Computed values

PET-OMat-S+D3(BJ) (machine-learned potential) gives SnPt₂S₃Se₃ (P3m1, no. 156) (remark: doubtful: it relaxed to a cell whose proportions differ from the given one's by over 8%) a C44 of 27.56 GPa and a VRH Poisson's ratio of 0.240.

DFT (PBE) gives Ge7Si (P3m1) a C44 of 39.35 GPa, a VRH Poisson's ratio of 0.202, a hardness (Vickers, empirical estimate) of 6.885 GPa, a v_L (polycrystal) of 5.057 km s⁻¹, a transverse wave speed c_T in a polycrystalline solid of 3.092 km s⁻¹ and a Θ_D (elastic) of 355.6 K.

When Cu (Fm-3m) is measured, the C44 is 75 GPa (from elastic measurements), the Poisson's ratio is 0.343 (rolled), the longitudinal speed of sound is 4.76 km/s (293 K, ultrasonic), the transverse speed of sound is 2.27 km/s (298 K) and the Debye temperature is 310 K (fcc, 298 K). DFT (PBEsol) gives fcc copper a C44 of 93.74 GPa, a VRH Poisson's ratio of 0.340, a v_L (polycrystal) of 5.158 km s⁻¹, a transverse wave speed c_T in a polycrystalline solid of 2.538 km s⁻¹ and a Θ_D (elastic) of 377.8 K.

MACE-MPA-0+D3(BJ) (machine-learned potential) predicts that ordered Sc₀.₈Ga₀.₂N (R-3m, no. 166) has a C44 of 131.2 GPa, a VRH Poisson's ratio of 0.226, a v_L (polycrystal) of 9.173 km s⁻¹, a transverse wave speed c_T in a polycrystalline solid of 5.457 km s⁻¹ and a Θ_D (elastic) of 813.3 K.